DFT results

The (11-20) surface of NiAgCu5 (R3m) (3.9 Å film) was studied in r2SCAN+rVV10 (remark: doubtful: it includes the strain energy of another functional's geometry), where its surface energy γ equals 1.89 J/m^2.

Rb$_{2}$Hg$_{4}$ScAlTe$_{8}$ (P222, #16) was studied in PBEsol, where its hole conductivity effective mass (directional harmonic mean) equals 0.893 m_0 and its mixing enthalpy with respect to I222 RbHg$_{2}$ScTe$_{4}$ and I222 RbHg$_{2}$AlTe$_{4}$ equals 1.938 meV/atom.

A neutral S vacancy (site 4 of 8) in TaW2MoS8 (Cm) (24-atom cell, from the pure elements) was studied in rVV10 (remark: doubtful: it relaxed to a cell whose proportions differ from the given one's by over 8%), where its defect formation enthalpy ΔH$_{f}$ equals 3.18 eV.

Within HSE03, a VMo$_{4}$(001) slab (C2/m, #12) (10.7 Å thin film) is found to have a DOS near E$_{F}$ (about ±0.2 eV) of 0.629 states/eV per atom.

Within rev-vdW-DF2, a two-dimensional structure of Bi$_{2}$Sb$_{4}$SeTe$_{8}$ (Cm, #8) (1-layer slab) (remark: doubtful) is found to have a valence band maximum below the vacuum level of 5.26 eV.

A neutral Mg vacancy in Mg2CuAs2O8 (P-1) (26-atom cell) was studied in PBEsol, where its total spin moment per cell equals 0.000 μ_B and its maximum spin magnetic moment on a single atom equals 0.000 μ_B.

Within HSE06, Li6PO5Cl (F-43m) is found to have a calculated largest energy gap near the Fermi level of 7.287 eV and a calculated E$_{LUMO}$ − E$_{HOMO}$ of 7.287 eV.

Within r2SCAN, the (010) surface of Y3Au2Ge4 (C2/m) (4.4 Å film) is found to have a DOS near E$_{F}$ (about ±0.2 eV) of 0.311 states/eV per atom.